r²SCAN gives barium palladium rhodium nitride (Ba2PdRhN2) [Pmmm] a calculated band-gap energy of 0.0 eV. r²SCAN gives Nb2ZnC [P63/mmc] a calculated band-gap energy of 0.0 eV.